Simulation summary

1. MnBiSbTe<sub>4</sub>, freestanding sheet: LDA (VWN) largest local magnetic moment (spin contribution) 4.211 Bohr magnetons